First-principles data

Hf2 Lu1 Os6 (0001) surface in R$\bar{3}$m, rhombohedral / r2SCAN / surface energy 2.7 J/m^2
Si2 Ti3 (100) surface in P4/mbm, tetragonal / r2SCAN / surface energy 2.4 J/m^2
As1 Rh1 Se1 (100) surface in P2$_{1}$3, cubic / r2SCAN+rVV10 / surface energy 1.4 J/m^2
La6 O12 W1 (0001) surface in R$\bar{3}$, rhombohedral / r2SCAN / surface energy 0.7 J/m^2
Hf2TaSi2 in P4/mbm, (111) surface / r2SCAN / surface energy 2.5 J/m^2
Lu1 Ru4 Sc2 W1 (210) surface in P4/mmm, tetragonal / r2SCAN / surface energy 2.5 J/m^2
B1 Ca1 Ni4 (11$\bar{2}$0) surface in P6/mmm, hexagonal, no spin / r2SCAN / surface energy 2.0 J/m^2
Ti2TcFe in P4/mmm, (221) surface / r2SCAN / surface energy 2.7 J/m^2
TmCu3I6 in P-31m, (2-1-12) surface / r2SCAN / surface energy 0.1 J/m^2
In3TaTe4 in I-43m, (211) surface / r2SCAN / surface energy 0.1 J/m^2
CoAuO2 in P63/mmc, (0001) surface, no spin / r2SCAN+rVV10 (remark: may be polar) / surface energy 1.6 J/m^2
C1 N1 Ta1 W1 (10$\bar{1}$0) surface in P3m1, trigonal / r2SCAN / surface energy 3.4 J/m^2
olivine-type Ca$_{2}$SiS$_{4}$ (121) surface / r2SCAN / surface energy 0.6 J/m^2
N3 Sc1 W1 (10$\bar{1}$4) surface in R3c, rhombohedral / r2SCAN (remark: may be polar) / surface energy 2.3 J/m^2
Li6InSn8Br24 in C2, (100) surface / r2SCAN / surface energy 0.0 J/m^2
Ca3Sc8In3S16 in P63/mmc, (10-12) surface / r2SCAN+rVV10 (remark: perhaps lowered by a distortion) / surface energy 0.8 J/m^2